Simulation summary

| crystal | space group | functional | remark | result |
|---|---|---|---|---|
| ordered Ge0.125Si0.875 | Cm | r²SCAN+SOC | - | computed minimum direct band gap 1.078 eV |
| LaPRh | I4_1md | r2SCAN | - | D(E) averaged from about 0.2 eV below to about 0.2 eV above EF 0.523 states/eV per atom; Drude plasma energy ħω_p averaged over directions 3.208 eV; intraband plasma frequency ωp (E ∥ ab) 3.445 eV; Drude ħω_p (c-axis component) 2.670 eV; ⟨ρλ⟩ (orientational average) 20.17 10⁻¹⁶ Ω m²; resistivity–mean free path product in the basal plane 17.55 10⁻¹⁶ Ω m² |
| Cr2Tl | I4/mmm | r2SCAN | - | second-order elastic constant C13 129.9 GPa; second-order elastic constant C33 190.3 GPa; second-order elastic constant C44 86.32 GPa; Poisson's ratio from the Hill-averaged bulk and shear moduli 0.296; vL (polycrystal) 4.840 km/s; polycrystalline transverse sound velocity 2.607 km/s |
| zinc diphosphide | Pna2_1 | r2SCAN | without LO-TO splitting | highest optical phonon frequency at Γ 474 cm⁻¹ |
| ordered TiAuIn0.5Ga1.5 | Fmmm | PET-MAD-S 1.6 (machine-learned potential) | - | formation enthalpy -0.35 eV/atom |
| LaZr2Ga2 | I4/mmm | PBEsol | - | V/N 22.8 A^3/atom |
| LaRhGa3 | Fmm2 | r2SCAN | - | D(E) averaged from about 0.4 eV below to about 0.4 eV above EF 0.545 states/eV per atom; maximum zone-centre phonon frequency ω_max of the modelled cell 241.6 cm⁻¹ |
| ordered Zr0.5Ti0.5Ni3 | Cmmm | r2SCAN | - | wavenumber of the lowest-lying optical phonon at the Brillouin zone centre (negative if imaginary) 110.7 cm⁻¹ |